[r2SCAN meta-GGA] amorphous InGaZnO4 cooled from the melt at 3 K/ps, O atom (bonded to 1 In and 2 Ga at 1.84 to 2.18 Å), undefected host, quenched structure no. 3 (remark: such values missed their lab check; a learned potential made the glass): oxygen-17 quadrupolar coupling C_Q = 5.47 MHz, asymmetry parameter η of the electric field gradient tensor = 0.11